First-principles data

RbCrAsO<sub>4</sub> in P-1
functional: PBE+U
magnetization M: 0.57 μB per atom

BaMnO<sub>3</sub> in P6<sub>3</sub>mc, (0001)-plane biaxial strain: -0.75%
functional: DFT (PBEsol)
magnetization M: 0.60 μB per atom

RhCo in R-3m
functional: PW91
magnetization M: 1.08 μB per atom

iron vanadium arsenide (FeVAs2) in Pmn21
functional: DFT (PBEsol)
magnetization M: 0.60 μB per atom

CoTeO3F in P21/c
functional: PBE+U
magnetization M: 0.00 μB per atom

fcc Ni
functional: PBE+SOC
magnetization M: 0.62 μB per atom
experimental value: saturation moment per atom = 0.606 μB (extrapolated to 0 K)

Ni<sub>12</sub>HgAl<sub>3</sub> in P4/mmm
functional: DFT (PBEsol)
magnetization M: 0.21 μB per atom

CoIr in P-3m1
functional: LDA (VWN)
magnetization M: 0.77 μB per atom